{"formula": "V2Sn3S6Se4", "sg": "P3m1", "case": "+3% uniaxial strain along [11-20]", "xc": "r²SCAN+D3(BJ)", "degree of spin polarisation around EF [%]": 63.80, "largest local spin magnetic moment μ_spin [μB]": 1.373, "strain-induced change in total energy [meV/atom]": 0.469, "σ (uniaxial, tension positive) [GPa]": 2.039}
{"formula": "Fe2MnTa3", "sg": "P4/mmm", "xc": "optB88-vdW", "degree of spin polarisation around EF [%]": 57.86}
{"formula": "ReZr2Te6", "sg": "C2/m", "xc": "LDA", "remark": "doubtful", "degree of spin polarisation around EF [%]": 2.61, "largest local spin magnetic moment μ_spin [μB]": 0.268}
{"formula": "MnNi3Y2Ge4", "sg": "P-4m2", "case": "-2.4% biaxial strain in the (001) plane", "xc": "LDA", "remark": "doubtful", "degree of spin polarisation around EF [%]": 3.68}
{"formula": "WMnP2", "sg": "P63/mmc", "xc": "HSE06", "remark": "doubtful", "degree of spin polarisation around EF [%]": 8.33}
{"formula": "pyrochlore V2Y2O7", "xc": "r²SCAN", "degree of spin polarisation around EF [%]": 100, "largest local spin magnetic moment μ_spin [μB]": 1.059}
{"formula": "GaMnNb", "sg": "P63/mmc", "xc": "LDA", "remark": "doubtful", "degree of spin polarisation around EF [%]": -36.56}
{"formula": "HfTi2PbO6", "sg": "Fm-3m", "case": "at 8 GPa", "xc": "rMS-RPBEl", "degree of spin polarisation around EF [%]": 53.25}
{"formula": "NiZn2Li3Na3O6", "sg": "P31m", "xc": "vdW-DF2", "degree of spin polarisation around EF [%]": -99.93, "largest local spin magnetic moment μ_spin [μB]": 1.496}
{"formula": "CoFe2YC", "sg": "P4/mmm", "xc": "PBEsol", "degree of spin polarisation around EF [%]": -45.24, "largest local spin magnetic moment μ_spin [μB]": 0.872}
{"formula": "Pd3GdB", "sg": "Pm-3m", "xc": "PBEsol", "degree of spin polarisation around EF [%]": -4.62}
{"formula": "NiMn3Y2Si4", "sg": "P-4m2", "xc": "PBEsol", "remark": "doubtful", "degree of spin polarisation around EF [%]": -7.55}